Computed values

formula; theory; result
Ru bicrystal boundary on (20-21); LDA (VASP, on a learned potential's structure); γ_GB 1.14 J m-2
a Σ13(134) grain boundary in Mo; PET-MAD (a learned potential); "γ_GB 1.74 J m-2; volume expansion per unit boundary area 0.192 Å"